{"formula": "CH3OH on Ir(111) with 3.9 preadsorbed F atoms per nm²", "case": "periodic surface cell of 1.03 square nanometres", "xc": "rev-vdW-DF2", "shortest bond from adsorbate O to surface Ir [Å]": 2.12, "C-H bond length within the adsorbate [Å]": 1.10, "C-O bond length within the adsorbate [Å]": 1.45, "O-H bond length within the adsorbate [Å]": 1.02}